Computed values

Calculations on LuSc3Mo4C8 (No. 164) with linear response in PBEsol yield an electron-phonon coupling λ of 1.33.
With linear response in r2SCAN, we obtain for 9R metallic lithium an electron-phonon coupling λ of 0.37. Measurements on Li (phase not stated) find an electron–phonon coupling constant of 0.4 (recommended thermodynamic lambda).